{"compound": "freestanding (100)-oriented tetragonal HfO2 (P42/nmc) thin film with a thickness of 8 cation layers", "system": "planes indexed in a 3.6 Å × 3.6 Å × 5.2 Å cell, peroxide-type O adatom coverage of 1 per 37 Å² cell on each face", "method": "r2SCAN+rVV10", "remark": "not checked against measurements; it may have no barrier to the lower form; only metastable", "avg. bond length of surface O (CN = 2) [Å]": 1.99, "average Bader charge of surface O_2c [e]": -1.25, "avg. bond length of surface O (CN = 3) [Å]": 2.11, "average Bader charge of surface O_3c [e]": -1.30, "mean bond length of peroxide O bound to 2 cations (at the surface) [Å]": 2.19, "mean Bader charge of peroxide O bound to 2 cations (at the surface) [e]": -0.68}
{"compound": "free-standing Hf0.5Zr0.5O2 slab (parent phase: monoclinic P21/c, orientation: (110), cation layers: 3)", "system": "Hf and Zr ordered on alternating planes, unpassivated", "method": "r2SCAN+rVV10", "remark": "not checked against measurements; it may have no barrier to the lower form; only metastable", "mean d(M–O_2c) on the lower-E_vac face [Å]": 2.02, "average QTAIM atomic charge of O coordinated to 2 cations at the surface with the lower vacuum level [e]": -1.26, "mean d(M–O_3c) on the lower-E_vac face [Å]": 2.19, "average QTAIM atomic charge of O coordinated to 3 cations at the surface with the lower vacuum level [e]": -1.35}
{"compound": "free-standing ZrO2 slab (parent phase: monoclinic P21/c, orientation: (010), cation layers: 8)", "system": "pristine surface", "method": "r2SCAN+rVV10", "remark": "not checked against measurements", "avg. bond length of surface O (CN = 2) [Å]": 1.99, "average Bader charge of surface O_2c [e]": -1.24, "avg. bond length of surface O (CN = 4) [Å]": 2.24, "average Bader charge of surface O_4c [e]": -1.38}
{"compound": "a free-standing (100) film of 3 cation layers cut from brookite (Pbca) TiO2", "system": "indexed on a 9.2 × 5.4 × 5.1 Å cell, bare", "method": "r2SCAN+rVV10", "remark": "not checked against measurements", "mean d(M–O_2c) on the lower-E_vac face [Å]": 1.83, "average QTAIM atomic charge of O coordinated to 2 cations at the surface with the lower vacuum level [e]": -1.06, "mean d(M–O_3c) on the lower-E_vac face [Å]": 1.94, "average QTAIM atomic charge of O coordinated to 3 cations at the surface with the lower vacuum level [e]": -1.17}
{"compound": "7-cation-layer rutile (P42/mnm) GeO2(001) slab in vacuum", "system": "pristine surface", "method": "r2SCAN+rVV10", "remark": "not checked against measurements", "avg. bond length of surface O (CN = 2) [Å]": 1.88, "average Bader charge of surface O_2c [e]": -1.17}
{"compound": "Pbcn SnO2 (100) slab model (α-PbO2 prototype, 4 cation layers, no substrate)", "system": "pristine surface, indexed using lattice parameters 4.7, 5.7 and 5.2 Å", "method": "r2SCAN+rVV10", "remark": "not checked against measurements", "avg. bond length of surface O (CN = 2) [Å]": 1.98, "average Bader charge of surface O_2c [e]": -1.15, "avg. bond length of surface O (CN = 3) [Å]": 2.04, "average Bader charge of surface O_3c [e]": -1.29}
{"compound": "10-cation-layer free-standing (11-20) slab of hexagonal wurtzite ZnO (P63mc)", "system": "1 × (2 N replacing 3 O) per surface in a 29 Å² cell", "method": "r2SCAN+rVV10", "remark": "not checked against measurements", "avg. bond length of surface O (CN = 2) [Å]": 1.80, "average Bader charge of surface O_2c [e]": -1.14}
{"compound": "unsupported monoclinic θ-Al2O3(001) film (C2/m, 6 cation layers)", "system": "planes indexed in a 11.8 × 2.9 × 5.6 Å lattice, (2×1) surface mesh, loading of 1 H2O/34 Å² on each face", "method": "r2SCAN+rVV10", "remark": "not checked against measurements", "avg. bond length of surface O (CN = 2) [Å]": 1.80, "average Bader charge of surface O_2c [e]": -1.59, "avg. bond length of surface O (CN = 3) [Å]": 1.83, "average Bader charge of surface O_3c [e]": -1.66, "avg. bond length of surface O (CN = 4) [Å]": 1.93, "average Bader charge of surface O_4c [e]": -1.68}